{"compound": "TiMn2O5", "space_group": "Cmc2_1", "method": "r²SCAN+U", "ΔEf [eV/atom]": -2.44}